First-principles data

| Compound | Symmetry | System | experimental value | Theory | Remark | Result |
|---|---|---|---|---|---|---|
| In<sub>3</sub>VO<sub>7</sub> | R3m | (0001) plane strained biaxially by +1% | - | HSE06 | - | theoretical smallest valence-to-conduction band gap at the same k-point 4.350 eV; E<sub>strain</sub> 0.668 meV per atom; mean in-plane normal stress in the tension-positive convention 0.945 GPa |
| Mn<sub>2</sub>Fe<sub>5</sub>Pt | P4mm | - | - | r2SCAN | doubtful: the cell isn't fully relaxed | DOS within ~0.2 eV of E<sub>F</sub> 0.840 states/eV per atom; spin polarization near the Fermi level -40.20 %; maximum spin magnetic moment on a single atom 3.680 μB |
| Cr<sub>3</sub>FeAl<sub>4</sub> | P4/mmm | - | - | mBEEF | not the ground state | volume per atom 13 Å³/atom |
| NaLiMgZrSe<sub>4</sub> | P2/m | -1% uniaxial strain parallel to [100] | - | HSE06 | - | theoretical smallest valence-to-conduction band gap at the same k-point 1.298 eV; reciprocal of the direction-averaged inverse hole effective mass 0.457 m_0; E<sub>strain</sub> 0.579 meV per atom; σ<sub>uniaxial</sub> (tensile > 0) -0.827 GPa |
| ZnTe | P4/nmm | - | ZnTe (cubic, F-43m): band gap 2.26 eV (300 K) | rev-vdW-DF2 | - | theoretical smallest valence-to-conduction band gap at the same k-point 0.206 eV |
| PtPdCdIn | Pmmm | - | - | vdW-DF-cx | - | theoretical E<sub>g</sub> 0.0 eV |
| PdNb<sub>2</sub>Se<sub>6</sub> | C2/m | (100) in-plane biaxial strain of -1.5%, no out-of-plane cell relaxation | - | PBEsol+DMFT | - | largest persistent d-electron local moment in the paramagnet 0.054 μB; max. instantaneous d moment 1.674 μB; quasiparticle mass enhancement factor m*/m<sub>b</sub> 1.061 |
| CdIn<sub>4</sub>P<sub>4</sub>S | R3m | (0001) plane strained biaxially by +1% | - | PBEsol+D3 | - | electron band mass 0.05 m_0 |
| Fe5Co6In | Immm | -1.6% biaxial strain in the (001) plane | - | BEEF-vdW | - | theoretical E<sub>g</sub> 0.0 eV |
| LaOs2Ga2C | P4/mmm | - | - | LDA | - | minimum optical phonon frequency ω<sub>min</sub> at the Γ point (imaginary modes negative) 101.7 cm^-1 |
| Ta<sub>2</sub>Ru | C2/m | +1.2% uniaxial strain parallel to [100] | - | PET-OMat-S (machine-learned potential) | - | E<sub>strain</sub> 1.424 meV per atom; σ<sub>uniaxial</sub> (tensile > 0) 2.241 GPa |
| Sc2CoCrO6 | R-3 | - | - | SevenNet-l3i5 (machine-learned potential) | without LO-TO splitting | ω<sub>max</sub>(Γ) 624 cm^-1 |
| CoPtCuAl<sub>5</sub> | P4mm | - | - | SCAN | - | net magnetization 0.1 μB/atom |
| Pt<sub>5</sub>Ag | P4/mmm | - | - | HSE06 | - | volume per atom 15 Å³/atom |
| Mn<sub>4</sub>FeAl<sub>5</sub> | P4/mmm | - | - | PBEsol+SOC | - | DOS within ~0.2 eV of E<sub>F</sub> 0.732 states/eV per atom; maximum spin magnetic moment on a single atom 2.179 μB; largest magnitude of the atomic orbital moment μ<sub>L</sub> 0.036 μB |
| Ga<sub>2</sub>HfO<sub>5</sub> | Cmcm | - | - | r2SCAN | - | median optical transition energy 10.12 eV |